Formula, Space group, Theory, Result
monoclinic NaTiO₅P, "Cc, No. 9", "at 0 K, r²SCAN", maximum rij^S 56.13 pm/V; clamped n³r along the optimal direction 516.5 pm/V; maximum ratio of clamped n³r to the dielectric constant in the field direction 17.15 pm/V
PbCdCl4, I41/a, r²SCAN+rVV10, calculated Eg^dir 4.43 eV